Simulation summary

| compound | space group | system | functional | remark | density of states within about 0.4 eV of the Fermi energy [states/eV per atom] |
|---|---|---|---|---|---|
| Zr4ZnO2 | P21/m, #11 | - | PBEsol | - | 0.469 |
| NbMoO4 | I-4m2 | neutral Nb vacancy, 30-atom cell | HSEsol | doubtful: the run may have ended in a false, metastable or unconverged electronic or spin state | 0.294 |
| VTa2C2 | Immm, #71 | - | PBEsol | - | 0.466 |
| Hf3Si2 | P4/mbm, #127 | Sn_Si center, substituted fraction x = 1/12 | HSE06 | - | 0.507 |
| CeN (cerium(III) nitride) | Fm-3m, #225 | - | PBEsol | doubtful | 1.617 |
| LaAgZn2 | Fm-3m, #225 | Al_Zn center, substituted fraction x = 1/16 | PBEsol | - | 0.431 |
| Ni4Cu3Zn | I4/mmm, #139 | Ga_Zn center, substituted fraction x = 1/4 | r2SCAN+SOC | - | 1.065 |
| MgY3Pd2CuAl2 | Amm2, #38 | Cu_Pd^× center, periodic cell with 36 atoms | WC | - | 0.639 |
| La2Pd4NiSb3 | P-4m2 | neutral Pd vacancy (site 2 of 3), 30-atom cell | HISS | - | 0.434 |
| La2HfRh4Ge3 | P-4m2 | - | r2SCAN+SOC | - | 0.548 |
| Y2CuO4 | Cmce, #64 | - | r2SCAN | - | 0.134 |
| Ta4Te3S5 | Pm | - | LDA | - | 0.570 |